Calculated properties

According to r2SCAN meta-GGA, BaLa3Sr4Zn2 in Amm2 has a mean distance from La to its 13 nearest neighbours of 3.811 Å.